Computed values

intermetallic Li$_{5}$Zn$_{4}$Pb (#5) by r²SCAN => magnetic moment 0.00 Bohr magnetons per atom
Ni$_{3}$O$_{3}$(OH) (#12) by r²SCAN+U => average volume per atom 9.0 Å³ per atom
Lu2Mo3O12 (C2/c) by r²SCAN => calculated E$_{g}$ (direct) 3.52 eV
NaCaY$_{2}$F$_{9}$ (sodium calcium yttrium fluoride) (#173) by r²SCAN => average volume per atom 12.5 Å³ per atom
CuAlGeS$_{4}$ (#82) by r²SCAN => ΔE$_{f}$ -0.73 eV atom⁻¹
wurtzite MgS (#186) by HSEsol => calculated energy band gap 4.44 eV
intermetallic LaPd$_{6}$Al (#139) by r²SCAN => magnetic moment 0.00 Bohr magnetons per atom
NaAgO$_{2}$ (sodium silver oxide) (#12) by r²SCAN+rVV10 => theoretical density 5.36 g/cm^3, formation energy with respect to competing phases 28 meV atom⁻¹, E$_{coh}$ per atom 3.32 eV atom⁻¹
YMgPt2Sn (P3m1) by GGA-PBE => average volume per atom 21.7 Å³ per atom
Rb5NaSe3 (Amm2) by the Wannier-Mott model (on r²SCAN's masses and permittivity) => calculated binding energy of the exciton associated with the optical gap 0.24 eV
RaSrI$_{4}$ (radium strontium iodide) (#141) by HSEsol => average volume per atom 45.0 Å³ per atom
intermetallic LaAu$_{2}$In (#63) by GGA-PBE => ΔE$_{f}$ -0.66 eV atom⁻¹
intermetallic VPdGa (#216) by HSE => calculated E$_{g}$ (direct) 0.75 eV
LiInSi$_{2}$Se$_{6}$ (#122) by r²SCAN+rVV10 => ΔE$_{f}$ -0.69 eV atom⁻¹
CuHgO$_{2}$ (copper mercury oxide) (#14) by r²SCAN => average volume per atom 13.1 Å³ per atom
AuAtO$_{2}$ (#12) by HSE => calculated energy band gap 0.23 eV